DFT results

With PBEsol, we obtain for CsRbCdZnF6 in F-43m a S-wave velocity of the polycrystalline material of 2.378 km s⁻¹ and a Debye temperature (elastic) of 315.8 K.